First-principles data

Compound & Space group & Theory & Mixing enthalpy with respect to Pm-3m BaSnO₃ and Pm-3m SrSnO₃ [meV/atom] \\
\hline
Ba3SrSn4O12 & Im-3m & GGA-PBEsol & 0.960 \\